When Ba3RhAu in P21/m is calculated with r2SCAN, the volume is 38.4 Å³ per atom.
When TlPbScCl6 in P-31c is calculated with r2SCAN+rVV10, the distance to the next valence band is 0.00 eV.
When hexagonal ScZnGa in P6₃mc is calculated with r2SCAN, the plasma frequency is 2.45 eV, the rms Fermi velocity is 5.23 ×10⁵ m/s, the resistivity times mean free path is 44.1 ×10⁻¹⁶ Ω m², the lowest plasma frequency is 1.63 eV, the highest plasma frequency is 2.77 eV and the resistivity times mean free path along best axis is 35.0 ×10⁻¹⁶ Ω m².
We ran r2SCAN on Na3ZrV2Se6 in C2/m and found that its largest spin moment within a sphere is 2.14 μB.